Q: What does r2SCAN+rVV10 shifted to the HSE06 gap give for tetragonal AgScTe₂ [P4̄2₁m]?
A: The long-wavelength refractive index is 3.45, the electronic contribution to the dielectric constant is 11.9, the RI at 589 nm is 5.76, the Δn (long-wavelength limit) is 0.114, the birefringence at 589 nm is 1.212 and the direct absorption onset at α = 1 μm⁻¹ is 1.49 eV.

Task: estimate the r2SCAN+rVV10 result for K2ThSnTe4 [P2/m].
Answer: elastic modulus c44 20.1 GPa, elastic modulus c55 20.7 GPa, elastic modulus c66 21.0 GPa, elastic modulus c15 -9.5 GPa, elastic modulus c25 9.9 GPa and elastic modulus c35 -0.2 GPa